Calculated properties

## amorphous In-Zn oxide (In:Zn = 2:1), In atom (bonded to 6 O at 2.10 to 2.26 Å), defect-free, quenched sample 5
r²SCAN with semicore states results
remark: such values missed their lab check, which had only other elements; a learned potential made the glass
¹¹⁵In quadrupole coupling C_Q (eQV_zz/h): -188 MHz